We ran PBEsol on Si substituting for Sb in Cs2SbSnH [P-1] (1 in 6) and found that its total magnetization of the cell is 1 Bohr magnetons and its maximum local spin moment is 0.263 Bohr magnetons. We ran SOGGA on Ge substituting for P in CaPS3 [P21/c] (1 in 8) and found that its total magnetization of the cell is 0.999 Bohr magnetons and its maximum local spin moment is 0.091 Bohr magnetons. We ran r²SCAN on P substituting for O (next to 1 W) in wolframite-type WMgO4 (1-in-16 replacement) and found that its total magnetization of the cell is 1 Bohr magnetons and its maximum local spin moment is 0.364 Bohr magnetons. We ran r²SCAN on the neutral O vacancy (4-fold site) in NaUO4 (sodium uranium oxide) [R-3m] (supercell of 24 atoms) and found that its total magnetization of the cell is 2 Bohr magnetons and its maximum local spin moment is 0.367 Bohr magnetons. We ran PBEsol on Sc substituting for Pb in α-PbO2 (1-in-8 replacement) and found that its total magnetization of the cell is 1.001 Bohr magnetons and its maximum local spin moment is 0.345 Bohr magnetons. We ran HSEsol on Si substituting for Al in full-Heusler AlFeCo2 (1-in-8 replacement) and found that its total magnetization of the cell is 41 Bohr magnetons and its maximum local spin moment is 3.182 Bohr magnetons. We ran r2SCAN+rVV10 on neutral Ar at an interstitial site in NaCuZr2F11 (sodium copper zirconium fluoride) [P-1] (supercell of 30 atoms) and found that its total magnetization of the cell is 2 Bohr magnetons and its maximum local spin moment is 0.812 Bohr magnetons. We ran PBEsol on the neutral Sb vacancy in Sr2SbBr [R-3m] (supercell of 28 atoms) (remark: doubtful) and found that its total magnetization of the cell is 0.245 Bohr magnetons and its maximum local spin moment is 0.004 Bohr magnetons.